DFT results

Compound & Symmetry & Theory & Result \\
\hline
LaIrAl & P-62m, No. 189 & HSEsol & DOS within ~0.2 eV of E$_{F}$ 0.530 states/eV per atom \\
ZrRuFePb & F-43m, No. 216 & vdW-DF-C09 & bulk elastic modulus 190 GPa \\